HSE06 on r2SCAN geometries gives a Ga atom (neighbours O at 1.88, 1.90, 1.94, 1.97 and 2.19 Å; nearest metal In at 3.12 Å; 3.05 Å from the defect) at an O vacancy holding two H (charge +1; as two H on metals; the missing O was bonded to 1 In and 2 Ga; nearest metals Ga at 1.8 Å, In at 2.4 Å, In at 3.1 Å, Ga at 3.3 Å and Ga at 3.4 Å) in a-InGaO (In:Ga = 1:2) (remark: a learned potential made the glass; this form is never the stable one in HSE06) a s contribution to the local spin moment in the PAW sphere of -0.001 electrons, a p contribution to the atom's net spin in its projector augmented-wave (PAW) sphere of -0.001 electrons and a d component of the site-projected spin magnetisation (PAW sphere) of 0.002 electrons. HSE06 + one-dimensional multiphonon theory gives interstitial Ti in 4H-SiC (P63mc) (net spin 1 μB at charge +3 and 2 μB at charge +2) (remark: the carrier changes its orbital on the way; from an extrapolated curve; the repulsion is overstated; such values missed their lab check badly, and real capture can be far faster) a direct nonradiative multiphonon hole capture cross section at room temperature, initial charge state +2 of 1.2e-20 cm², a direct nonradiative multiphonon hole capture cross section at T = 150 K, initial charge state +2 of 3.8e-22 cm², a direct nonradiative multiphonon hole capture cross section at T = 450 K, initial charge state +2 of 6.8e-20 cm², a C_p (300 K, direct multiphonon capture, defect charge q = +2 before capture) of 1.1e-13 cm³/s and an E_a of the hole-capture cross-section σ_p(T) around 300 K (initial charge state q = +2) of 0.12 eV. ωB97M-V without VV10//ωB97X-D3(BJ) gives gaseous V(OH)2 (name: dihydroxovanadium) (remark: not checked against measurements) a rotationally averaged electronic polarisability in the static limit of 6.67 Å³. PBE0-D3(BJ)//ωB97X-D3(BJ) predicts that gaseous Cu(OiPr) (name: isopropoxocopper) (remark: not checked against measurements) has a vertical IE of 8.18 eV, an adiabatic IE of 8.02 eV, an EA_v of 1.01 eV, an adiabatic electron affinity of 1.09 eV and a negative-ion vertical detachment energy of 1.19 eV. r2SCAN+rVV10 predicts that an inhibitor layer of aniline (bound by aniline → C6H6N* + H*, opening a bond of the surface) on a-SiO₂ surface terminated by 4.1 Si-CH₃ nm⁻² (slab cell with a surface area of 1.45 nm²) (remark: this method missed its lab check on layers' densities and losses; one patch of a glass that a learned potential made; sensitive to the site; the slab may have a lower form; this layer may not form) has an areal density at saturation (limit: no sites left, or further molecules bound more than 1.2 eV less strongly than the first) of 2.8 molecules per nm². RPBE//rev-vdW-DF2 gives the reaction MoCp2Cl2* → Mo(cyclo[CCHCHCHCH])CpCl2* + H* on Mo(110) (remark: this method puts whole depositions too far uphill) a ΔE of reaction with adsorbates at infinite separation of -3.12 eV. PBE0-D3(BJ)//ωB97X-D3(BJ) predicts that dissociative electron ionisation of an isolated SeOF₃ molecule into SeOF₂⁺, atomic fluorine and 2 outgoing electrons (remark: not checked against measurements) has a 0 K thermochemical threshold energy of 12.68 eV. r2SCAN ΔSCF on r2SCAN+rVV10 geometries predicts that a C atom (bonded to H and 2 O) of intact adsorbed HCOOH on adsorbate-free Rh (111) facet (adsorbate coverage of 1.01 per nm²) (remark: at best metastable, as a reacted form is lower) has a C 1s binding energy (referenced to the Fermi level, calibrated to one measured line) of 287.52 eV. r²SCAN predicts that an O atom (neighbours Ga at 1.99 Å (which has 4 O), In at 2.10 Å (5 O), In at 2.19 Å (6 O), In at 2.23 Å (6 O); 2.78 Å from the defect) at an O vacancy (charge +1; the missing O was bonded to 2 Ga; nearest metals Ga at 1.9 Å, Ga at 2.4 Å, Zn at 2.7 Å, Ga at 2.9 Å and Zn at 3.0 Å) in amorphous In-Ga-Zn oxide (In:Ga:Zn = 1:4:1) (remark: not checked against measurements; a learned potential made the glass; this form is never the stable one in HSE06) has a ¹⁷O isotropic hyperfine coupling constant of -88.0 MHz, a smallest-magnitude principal component of the oxygen-17 hyperfine interaction of -78.0 MHz, an intermediate-magnitude principal value of the ¹⁷O hyperfine tensor of -78.0 MHz and a ¹⁷O hyperfine tensor eigenvalue of greatest magnitude of -108 MHz. HSE06 ΔSCF gives a Si atom (bonded to 2 O at 1.65 to 1.66 Å and 2 Si at 2.32 to 2.35 Å; 0.7 Å from the defect's centre; 0.9 Å into the Si from the interface) at a regular Si-Si bond with added H (charge -1; 0.5 Å into the Si from the interface) in a stack of model 3 of the SiO₂/Si(001) interface (remark: atoms' shifts narrowly missed their lab check; one small model of the interface; the passivant doesn't stay bonded at the defect; the named bond stays whole, and another breaks; the frozen core made Si's shifts 12% too large in test molecules) a silicon 2p core-electron binding energy relative to its average inside the Si with the defect absent of 1.28 eV. r²SCAN gives V_O–H complex near the a-Al₂O₃/a-InGaZnO₄ interface (z = 6.4 Å into amorphous InGaZnO₄, with z = 0 at interface 1) (remark: one site in one model; the defect moves or rebonds away from this site; a lower structure may be missing; the passivant doesn't stay bonded at the defect; includes a wider rearrangement of the stack; not checked against measurements) a reaction energy of passivation with H₂ as the atomic reservoir, E_F at midgap of amorphous InGaZnO₄ (negative if exothermic) of -1.38 eV. transition-state theory on r2SCAN+rVV10 gives the reaction O-H* + HfCp(NMe2)3 → O-Hf(C5H5)(NMe2)2* + HNMe2 (HfCp(NMe2)3 = (cyclopentadienyl)tris(dimethylamido)hafnium) at a full inhibitor layer of hexafluoroacetylacetone (enol) (bound by Hhfac + OH* → C5HO2F6* + H2O; 2.5 per nm²) on a-HfO₂ slab with 6.7 surface OH per nm² (in-plane cell area 1.19 nm², pressure of the gas 10 Pa) (remark: not checked against measurements; from a constrained structure, not a true saddle; one patch of a glass that a learned potential made; with estimated vibrations) a log10 A (s⁻¹), reaction from the adsorbed state, 250 °C of 8.1 and a decadic logarithm of the rate coefficient in s⁻¹ for reaction out of the adsorbed state at 250 °C of -34.2.